First-principles data

Calculations on Al2 Cu5 Pd1 in Pbam with r²SCAN yield a net spin moment of 0.00 μB/atom.
With r²SCAN, we obtain for Ni1 S6 V3 in P-1 a net spin moment of 0.30 μB/atom.
Calculations on Ni3AlO6 in R3 with r2SCAN+U yield a net spin moment of 0.30 μB/atom.
With r²SCAN, we obtain for YS2 in P21/c a net spin moment of 0.00 μB/atom.
Calculations on P11 Tl3 in Cm with r²SCAN yield a net spin moment of 0.00 μB/atom.
With r2SCAN+rVV10, we obtain for Ag1 Sc2 Si2 in P4/mbm a net spin moment of 0.00 μB/atom.
With r²SCAN, we obtain for Sr3SiO5 in I4/mcm a net spin moment of 0.00 μB/atom.
Calculations on Sr5 Zn6 in Cmmm with r²SCAN yield a net spin moment of 0.00 μB/atom.
With r²SCAN, we obtain for Ca1 Hf3 N4 in Pm-3m a net spin moment of 0.00 μB/atom.
With r²SCAN, we obtain for As2 La3 Te1 in P-3m1 a net spin moment of 0.00 μB/atom.
With r2SCAN+rVV10, we obtain for F6 Hg3 S2 Si1 in P-3m1 a net spin moment of 0.00 μB/atom.
Calculations on LaP2 in Cc with r2SCANh yield a net spin moment of 0.00 μB/atom.
Calculations on Ag2 Ge1 Se4 Sr1 in I222 with r2SCAN+rVV10 yield a net spin moment of 0.00 μB/atom.
Calculations on Al4 Ho3 in Immm with r²SCAN (remark: 4f moments left out; the magnetic order is undecided) yield a net spin moment of 0.14 μB/atom.
Calculations on Li3La2Ni2 in Cmmm with r²SCAN yield a net spin moment of 0.00 μB/atom.
With r2SCAN+rVV10, we obtain for Ga1 La3 O1 in Pm-3m a net spin moment of 0.00 μB/atom.